DFT-PBEsol gives Au adatom on AuAl(10-1) (P21/m, Al/Au-terminated) (ideal cut, lowest-energy termination, cell with β = 92°) (remark: the same calculation in r2SCAN missed its lab check on pure metals' adatoms; may depend on the cell's size; this ideal face wouldn't be stable in equilibrium) a migration barrier along [010] of 0.24 eV and a migration energy barrier E_m along [010] with respect to the path's lowest metastable configuration of 0.08 eV. DFT-HSE06 predicts that diffusion of the interstitial H along the Σ7 (321)[-111] symmetric tilt grain boundary in diamond-cubic Si (charge +1) (remark: not checked against measurements; no finite-size charge correction) has a migration barrier along [-111] of 0.98 eV, a migration barrier along [1-45] of 0.98 eV and a lowest activation energy for migration along the boundary minus that in the bulk of 0.48 eV. optB86b-vdW on r²SCAN geometries gives vacancy-mediated Ag diffusion in cubic scandium trialuminide (space group Pm-3m, No. 221) (on Al's site, paired with a vacancy of Al) (remark: not checked against measurements; activation energies built on it missed their lab check) a migration barrier in all three dimensions of 1.02 eV and a highest transition-state energy among the impurity hops, referenced to the ground-state impurity–vacancy complex of 1.02 eV. DFT-PBEsol gives a Lu monovacancy in orthorhombic lutetium monosilicide (space group Cmcm, No. 63) (remark: the same calculation in r2SCAN missed its lab check on diffusion in compounds) a migration energy along a of 2.26 eV, a Q_a (E_f + E_m), stoichiometric crystal at 300 °C of 4.51 eV, a b-axis migration barrier of 2.94 eV, a b-axis diffusion activation energy, E_f + E_m, stoichiometric crystal at 300 °C of 5.19 eV, a migration barrier along c of 2.26 eV and a Q∥c (formation plus migration), stoichiometric crystal at 300 °C of 4.51 eV.